r2SCAN run on InGaZnO4 (amorphous, low density, 5.24 g/cm³), O atom (bonded to 1 In, 1 Ga and 1 Zn; 3.68 Å from the defect) at interstitial H (charge -1; as a hydroxyl; nearest metals Zn at 2.5 Å, In at 2.7 Å, Zn at 2.7 Å, Ga at 3.0 Å and Zn at 3.2 Å) (remark: not checked against measurements; a learned potential made the glass; metals trap two of the electrons, and in HSE06 such forms are almost never as stable as charge +1; includes a lasting rearrangement of the glass; without the cell's charged background, about 0.2 eV higher per unit of positive charge; with the core hole its sign may differ) finished: initial-state chemical shift of the O 1s binding energy from its mean in the defect-free film = -0.56 eV, defect-induced initial-state shift in the O 1s binding energy of the same atom = 0.01 eV
DD-r²SCAN run on alpha-quartz SiO2, pair made of a phosphorus substitutional on silicon and a fluorine substitutional on oxygen, minimum-energy configuration at every charge state (remark: not checked against measurements) finished: lowest of the three principal elastic dipole components, charge -2, Fermi level pinned to the VBM (positive = lattice dilation) = -5.0 eV, intermediate principal value of the elastic dipole tensor (positive = expansive) for charge state -2, Fermi level at the VBM = 0.2 eV, maximum eigenvalue of the elastic dipole tensor Pij for q = -2 and EF = E_VBM (positive = expansive) = 7.9 eV